With HSE06 on r2SCAN geometries, we obtain for an In atom (bonded to 5 O; to 6 O without the defect; 2.06 Å from the defect) at an O vacancy holding one H (charge -1; as H on metal; the missing O was bonded to 2 In and 2 Zn; nearest metals In at 1.7 Å, Zn at 1.8 Å, In at 2.1 Å, Zn at 2.3 Å and Ga at 3.4 Å) in low-density amorphous structure of InGaZnO₄ at 5.24 grams per cubic centimetre (remark: such values missed their lab check, which had only other elements; a learned potential made the glass; it may ionize in a larger cell; metals trap two of the electrons, and in HSE06 such forms are almost never as stable as charge +1) a QCC C_Q for In-115 of -233 MHz.